DFT results

When a Zn atom (neighbours O at 1.96, 2.00 and 2.03 Å; H at 1.57 Å; nearest metal Zn at 2.72 Å; 1.57 Å from the defect) at an O vacancy holding one H (charge +1; as H on metal; the missing O was bonded to 1 In, 1 Ga and 2 Zn; nearest metals Ga at 2.0 Å, Zn at 2.2 Å, Zn at 2.4 Å, In at 3.0 Å and Ga at 3.1 Å) in InGaZnO₄ in the amorphous phase is calculated with r2SCAN ΔSCF (remark: not checked against measurements; a learned potential made the glass; without the cell's charged background, about 0.2 eV higher per unit of positive charge), the EB(Zn 2p) − ⟨EB(Zn 2p, defect-free film)⟩ is 0.10 eV.